Within LDA, CFN in Imm2 (P = 3 GPa) is found to have an electron band mass of 0.93 m_0.
NaBiHf2O6 in C2/m was studied in PBEsol (remark: without LO-TO splitting), where its highest Γ-point phonon frequency equals 759 1/cm.
Fe7Pd9 in I4/mmm (+0.5% biaxial strain in the (110) plane) was studied in HSE06 (remark: not the ground state), where its net spin moment equals 0.26 μB per atom.
Within LDA, Zr4S5Se2Te in P3m1 (P = 8 GPa) (remark: doubtful: the average over energy may be far from the value at the Fermi level itself, and can even change the other way) is found to have a near-Fermi-level density of states (DOS, window half-width ≈ 0.4 eV) of 0.453 states/eV per atom.